hybrid DFT (HSE06) run on cubic N₂PRb (Fd3̄m, No. 227) finished: theoretical band gap Eg = 4.30 eV
r2SCAN, of the electrons alone run on cubic plumbous bromide (Fm3̄m, No. 225) finished: optical anisotropy Δn = 0.000, n = 2.265 [lab value: PbBr2 (Pnma): refractive index = 2.53 (white light)]
DFT-PBEsol run on tetragonal As₂Pd₂Sr (I4/mmm, No. 139) finished: magnetic moment = 0.00 μB/atom
r2SCAN+rVV10 run on Ti2In5 (P4/mbm) finished: transport spin polarisation Pt (negative for minority spin) = 0.0 %, root mean square Fermi velocity = 3.32 10⁵ m/s, minimum plasma frequency over all directions = 1.79 eV, resistivity scaling figure of merit ρ0 × λ = 35.2 10⁻¹⁶ Ω m², ρ × λ (best axis) = 21.7 10⁻¹⁶ Ω m², resistivity × electron MFP, worst axis = 51.0 10⁻¹⁶ Ω m²
r2SCAN, quasi-harmonic to first order run on cubic HoInPd₂ (Fm3̄m, No. 225) finished: αV/3 at 300 K (r2SCAN) = 16.3 ×10⁻⁶ K⁻¹, mean αL (r²SCAN, 300–1000 K) = 16.5 ×10⁻⁶ K⁻¹, average Grüneisen parameter at 300 K (r2SCAN) = 2.61, αV BT (300 K, r²SCAN) = 5.66 MPa/K
hybrid DFT (HSE06) run on trigonal HHgSbSr (P3m1, No. 156) finished: theoretical band gap Eg = 0.79 eV
r2SCAN+U run on monoclinic Li₂O₃V (C2/m, No. 12) finished: energy change from FM to the most stable non-FM ordering = -13 meV per magnetic atom
r2SCAN+rVV10 run on monoclinic Ga₂InSe₃ (Cm, No. 8) finished: theoretical band gap Eg = 1.12 eV